DFT results

* Na4EuGe2Te6 (C2): r2SCAN+rVV10 Ge quadrupolar coupling magnitude 21.2 MHz, highest Ge NQR frequency 3.53 MHz
* PuHBr2 (P63/mmc): r2SCAN+rVV10 Br quadrupolar coupling magnitude 33.0 MHz, highest Br NQR frequency 16.6 MHz
* AuSH (Aem2): r2SCAN+rVV10 S quadrupolar coupling magnitude 14.9 MHz, highest S NQR frequency 8.32 MHz
* Ti2GaN (R3m): r2SCAN meta-GGA N quadrupolar coupling magnitude 0.104 MHz, highest N NQR frequency 0.078 MHz
* Au5Al2Bi (Immm): r2SCAN meta-GGA Bi quadrupolar coupling magnitude 120 MHz, highest Bi NQR frequency 19.1 MHz
* SrLaPt2As2 (P-3m1): r2SCAN meta-GGA La quadrupolar coupling magnitude 9.58 MHz, highest La NQR frequency 2.05 MHz, zz component of the As electric-field-gradient tensor in its principal axis system -13.8 ×10²¹ V/m², EFG asymmetry parameter η at the As site 0.00, As quadrupolar coupling magnitude 104 MHz, highest As NQR frequency 52.0 MHz
* SrCa8As6 (R-3): r2SCAN+rVV10 As quadrupolar coupling magnitude 17.8 MHz, highest As NQR frequency 10.0 MHz
* Sc3Pd2Al3 (P-62m): r2SCAN meta-GGA Pd quadrupolar coupling magnitude 190 MHz, highest Pd NQR frequency 56.9 MHz, zz component of the Al electric-field-gradient tensor in its principal axis system -2.00 ×10²¹ V/m², EFG asymmetry parameter η at the Al site 0.89, Al quadrupolar coupling magnitude 7.08 MHz, highest Al NQR frequency 1.91 MHz